DFT results

Q: What does r²SCAN give for Rb2Br3ClF2 (R3m)?
A: The density is 2.80 g/cm³, the energy above competing phases is 53 meV/atom and the cohesive energy is 2.52 eV/atom.

Q: What does r²SCAN give for SnGe2N4 (Fd-3m)?
A: The density is 6.90 g/cm³, the energy above competing phases is 139 meV/atom and the cohesive energy is 4.28 eV/atom.

In the lab, Be2SiO4 (R-3) shows a density of 2.98 g/cm³ (phenacite).
Task: estimate the r²SCAN result for Be2SiO4 (R-3).
Answer: density 2.97 g/cm³ and energy above competing phases -14 meV/atom

Q: What does r²SCAN give for LaGaAl (P-6m2)?
A: The density is 5.28 g/cm³, the energy above competing phases is -11 meV/atom, the cohesive energy is 4.15 eV/atom and the states at Fermi level is 0.50 per eV per atom.

In the lab, NbO2F (cubic, Pm-3m) shows a density of 4 g/cm³ (298 K).
Q: What does r²SCAN give for niobium dioxyfluoride (Cc)?
A: The density is 4.03 g/cm³ and the cohesive energy is 6.31 eV/atom.

Q: What does r²SCAN give for Ba3Au (P-3m1)?
A: The density is 4.63 g/cm³ and the cohesive energy is 2.78 eV/atom.

Task: estimate the r²SCAN result for SrInPbH (P3m1).
Answer: density 6.66 g/cm³, energy above competing phases 58 meV/atom and cohesive energy 2.77 eV/atom

Measurements on BeTe (F-43m) find a cohesive energy of 661 kJ/mol (heats of formation). Measurements on BeTe (zincblende, F-43m) find a density of 5.09 g/cm³ (calculated (X-ray) density).
Q: What does r²SCAN give for B8 beryllium telluride?
A: The density is 5.84 g/cm³, the energy above competing phases is 568 meV/atom, the cohesive energy is 2.93 eV/atom and the states at Fermi level is 0.11 per eV per atom.